DFT results

ZnBeS₂ (zinc beryllium sulfide) in I-42d, No. 122, P_S defect
functional: r2SCAN+rVV10, against HSE06's band edges
dopant acceptor level above the valence band maximum: 1.34 eV
trap depth of the deepest defect level, relative to the nearest band edge: 1.34 eV

CsPb₂Cl₅ (cesium lead chloride) in Cmmm, No. 65, Tl_Pb defect
functional: r2SCAN+rVV10, against HSE06's band edges
dopant acceptor level above the valence band maximum: 0.97 eV
trap depth of the deepest defect level, relative to the nearest band edge: 0.97 eV